Computed values

Task: estimate the DFT-r2SCAN result for the point defect V_{Si}× (site 9 of 15) in SnSi15 (No. 156) (64-atom supercell, Si-rich conditions) (remark: doubtful: the cells may differ in a second way, such as a distortion that only some of them made, so their differences needn't come from the stated change).
Answer: E_form 3.42 eV

Q: What does DFT-PBEsol give for the point defect V_{Cl}× in K4MnCl6 (No. 229) (44-atom supercell, elemental reference states)?
A: The E_form is 4.02 eV.

Q: What does DFT-r2SCAN give for a neutral Si-on-Co antisite in FeCoHfSi2 (I-4m2) (25-atom cell, from the pure elements)?
A: The E_form is 1.84 eV.

Q: What does DFT-PBEsol give for the point defect V_{S}× (site 2 of 6) in Cd6HgS6Se (No. 160) (42-atom supercell, elemental reference states)?
A: The E_form is 2.72 eV.

Task: estimate the r2SCAN+SOC result for the point defect V_{Sn}× in IrSn4 (No. 12) (30-atom supercell, Ir-rich conditions) (remark: doubtful: it includes the strain energy of another functional's geometry).
Answer: E_form 0.92 eV

Task: estimate the DFT-r2SCAN result for the point defect V_{Ti}× in HfWTi2O8 (No. 65) (24-atom supercell, elemental reference states).
Answer: E_form 4.53 eV

Q: What does DFT-PBEsol give for the point defect Sc_{Mg}× in Mg3Sc3Rh2 (No. 189) (24-atom supercell, elemental reference states)?
A: The E_form is 0.23 eV.

Task: estimate the DFT-PBEsol result for the point defect H_{i}× in Pt3Sn2 (No. 63) (30-atom supercell, Pt-rich conditions).
Answer: E_form 0.41 eV